Simulation summary

[TASK] ZnCd3S2Te2 [Pmm2]: calculated widest gap near the Fermi level = 1.825 eV, calculated gap between filled and empty levels = 1.825 eV
[r2SCAN] CuAg3Co2(11-20) surface [P3m1], 6.7 Å film: work function = 4.25 eV
[r2SCAN] Al4FeSc2Ge2(1 0 0) surface [I4/mmm], 8.0 Å film (remark: doubtful): surface energy = 1.44 J/m²
[r2SCAN] Rh4Ge3Si [Pm], Pb substituting for Ge (site 3 of 3), 1 in 12: lattice constant a = 5.659 Å, lattice constant b = 3.315 Å, lattice constant c = 6.434 Å, mean distance from the doped site to its 8 nearest neighbours = 2.780 Å, change in volume per atom = 2.531 %
[HSE12] Mn2YSi2(1 0 0) surface [I4/mmm], 7.7 Å film: net moment = 1.43 μB per atom
[HSE06] AlBAs2(11-20) surface [R3m], 9.2 Å film: calculated band gap = 1.13 eV
[PBEsol] BiGdO4 [P21/c]: bulk modulus = 124 GPa
[BEEF-vdW] Zr5S2(0 0 1) surface [C2/c], 12.7 Å film (remark: doubtful: it includes the strain energy of another functional's geometry): surface energy = 1.64 J/m²
[r²SCAN+D3(BJ)] Mg2Ga9Al [P4/mmm], Si substituting for Ga (site 1 of 4), 1 in 18: density of states within about 0.4 eV of the Fermi level = 0.361 states/eV per atom
[HSE06] Cu2Nb(1 1 0) surface [I4/mmm], 9.6 Å film: density of states within about 0.2 eV of the Fermi level = 0.567 states/eV per atom
[r2SCAN] PtSbAs(0 0 1) surface [P21/c], 9.4 Å film: mean distance to the nearest neighbour = 2.500 Å, distance between the film's outermost nuclei = 7.511 Å, shortest distance between two atoms = 2.414 Å
[LDA] Hf3S2SeTe3, nanosheet (remark: doubtful): ionization potential = 4.97 eV
[LDA] ScY2N3(0 1 0) surface [Immm], 9.5 Å film (remark: doubtful: it includes the strain energy of another functional's geometry): surface energy = 1.27 J/m²
[HSE06] zeta-Sn3Cu10 [P63/m], substitutional Pb impurity at the Sn site, 1 in 6: density of states within about 0.4 eV of the Fermi level = 0.179 states/eV per atom
[HSE06] Zn3MgS2Te2 [Pm], substitutional P impurity at the S site (next to 1 Mg and 3 Zn), 1 in 8: substitution energy = 2.32 eV
[HSE06] cubic BiRb3(1 1 0) surface, 15.8 Å film: electron affinity = 2.40 eV
[PBEsol+DMFT] Co2FeZr [C2/m]: largest lasting moment of a d shell in the paramagnet = 1.621 μB, largest instantaneous moment of a d shell = 2.269 μB
[PBEsol] Ni4SrO8 [R-3m] (remark: doubtful: the moment doesn't fit the electron count, so bands are partly filled on this k-mesh): density of states within about 0.4 eV of the Fermi level = 0.645 states/eV per atom, spin polarisation near the Fermi level = 45.57 %, largest spin moment on one atom = 0.990 μB
[DD-r²SCANH] MgH4O2I2 [C2/m], substitutional Se impurity at the I site, 1 in 6 (remark: doubtful): calculated widest gap near the Fermi level = 3.561 eV
[HSE06] Zn2SnSe3S [Cm]: volume = 25.0 Å³ per atom
[r2SCAN] Ba2PbNb2O8 [R-3m] (remark: doubtful: the cell and its end members may not have kept one structure): energy of mixing from Ba3Nb2O8 and Pb3Nb2O8 in the R-3m structure = 19.14 meV/atom
[r²SCAN+rVV10] SnGeBi2Te5 [R3m], neutral Ge-on-Sn antisite defect, 36-atom cell: mean outward shift of the defect site's first shell of neighbours = -0.104 Å, largest shift of a host atom = 0.104 Å
[HISS+SOC] LaSc2Al2 [P4/mbm], (100) surface, 17.0 Å film: density of states within about 0.2 eV of the Fermi level = 0.576 states/eV per atom
[HSE06] Ni2Ta5Ti [P-4m2]: elastic constant C33 = 397.6 GPa, elastic constant C44 = 78.86 GPa, highest zone-centre vibration of the computed cell = 361.6 cm⁻¹, Poisson's ratio (Hill average) = 0.284, longitudinal speed of sound in a polycrystal = 4.974 km/s, transverse speed of sound in a polycrystal = 2.731 km/s
[SevenNet-0 (machine-learned potential)] Hf2TiN2 [C2/m]: volume = 13.2 Å³ per atom
[rSCAN] TlLiKSb [R3m]: mean electron mass = 0.29 electron masses
[PBEsol] Al3Ga2CuY3(10-10) surface [P-62m], 12.0 Å film: density of states within about 0.2 eV of the Fermi level = 0.465 states/eV per atom
[PET-OMat-S (machine-learned potential)] Ag2AuSr(11-20) surface [R3m], 9.3 Å film: surface energy = 0.63 J/m²
[HISS] Nb2Rh5Pt5 [C2/m]: calculated band gap = 0.00 eV
[r²SCAN+SOC] V2GaC [P63/mmc], Ir substituting for Ga, 1 in 8: substitution energy = 0.37 eV
[PBEsol] alpha-Sn [Fd-3m], Fe substituting for Sn, 6.25% Fe (remark: doubtful): spin polarisation near the Fermi level = -30.83 %
[PET-OMat-S (machine-learned potential)] NiPt4 [I4/m]: energy of formation = -0.05 eV per atom